DFT results

formula, case, method, remark, result
the reaction MoOCl2* → MoCl2* + O* on Mo(110), -, RPBE//rev-vdW-DF2, the saddle has no imaginary mode on a rigid slab, reaction barrier measured from the adsorbed reactant 0.04 eV
CH3C(CH2)CHC(CH2)(CH3)O(ads) → CH3C(CH)CH2(ads) + CH3C(CH2)O(ads) on Ru(10-15), -, r2SCAN+rVV10//rev-vdW-DF2, the same calculation in rev-vdW-DF2 missed its lab check, reaction barrier measured from the adsorbed reactant 0.73 eV
the reaction SiF* → F* + Si* on Si/Ti-terminated C54-TiSi2(131) (axes a < b < c), -, optB88-vdW//rev-vdW-DF2, the same calculation in rev-vdW-DF2 missed its lab check; the saddle is mainly another motion than the bond's breaking, reaction barrier measured from the adsorbed reactant 0.11 eV
*CH3CN → *CH3C + *N over Ir(111), -, RPBE//rev-vdW-DF2, -, reaction barrier measured from the adsorbed reactant 0.96 eV; transition-state energy referenced to the vapor-phase reactant 0.57 eV
scission of surface-bound Ti(HCl)NCl2 into surface-bound TiNCl2 and HCl on the N/Ti termination of TiN(100), -, RPBE//rev-vdW-DF2, a bond is so stretched that an adsorbate may be little more than its pieces; freeing the products takes more than this barrier; a reactant or product has no intact minimum; the top lies below the separated reactants or products, reaction barrier measured from the adsorbed reactant -0.05 eV
the reaction CH3CHCH* → CH3CCH* + H* on Rh(111), -, r2SCAN+rVV10//rev-vdW-DF2, the same calculation in rev-vdW-DF2 missed its lab check; the slab's lower magnetic state isn't used, reaction barrier measured from the adsorbed reactant 0.22 eV
reaction tmm* → CH2C(CH)CH2* + H* on Si-terminated tetragonal WSi2(112), tmm: trimethylenemethane, r2SCAN+rVV10//rev-vdW-DF2, the same calculation in rev-vdW-DF2 missed its lab check, reaction barrier measured from the adsorbed reactant 1.28 eV
CH2OH* → CH2* + OH* step on the ScSi(010) slab with Sc and Si in its terminating layer (bulk axis order c < a < b), -, rev-vdW-DF2, this method missed its lab check, reaction barrier measured from the adsorbed reactant 0.64 eV
reaction CH3OH* → CH3O* + H* on Ru/Si-terminated CsCl-type RuSi(110), -, r2SCAN+rVV10//rev-vdW-DF2, the same calculation in rev-vdW-DF2 missed its lab check, reaction barrier measured from the adsorbed reactant 0.86 eV; transition-state energy referenced to the vapor-phase reactant 0.15 eV
decomposition of chemisorbed or physisorbed CHNH2 to surface-bound CNH2 and H on Hf/N-terminated HfN(100), -, RPBE//rev-vdW-DF2, the program warned about an electronic state, reaction barrier measured from the adsorbed reactant 1.37 eV
elementary step Mo(NH)(PF3)* → MoN(PF3)* + H* on β-Mo2N(001) (Mo/N termination), -, optB88-vdW//rev-vdW-DF2, "the same calculation in rev-vdW-DF2 missed its lab check; the barrier may be far too high, as the path may not begin at the reactant's lowest pose", reaction barrier measured from the adsorbed reactant 1.43 eV
cleavage of surface-bound SiF into adsorbed F and Si atoms on the Ni/Si-terminated (111) facet of NiSi, -, r2SCAN+rVV10//rev-vdW-DF2, "the same calculation in rev-vdW-DF2 missed its lab check; the surface itself rearranges; only an estimate, as no saddle converged", reaction barrier measured from the adsorbed reactant 0.81 eV